Simulation summary

formula & symmetry & method & ε$_{2}$ at 0.5 eV excluding the intraband (Drude) term & ε$_{2}$ at 0.75 eV excluding the intraband (Drude) term & ε$_{2}$ at 1 eV excluding the intraband (Drude) term & ε$_{2}$ at 1.25 eV excluding the intraband (Drude) term & ε$_{2}$ at 1.5 eV excluding the intraband (Drude) term & ε$_{2}$ at 2 eV excluding the intraband (Drude) term \\
\hline
Ti2C & Pnma & r²SCAN & 47 & 41 & 26 & 22 & 15 & 12 \\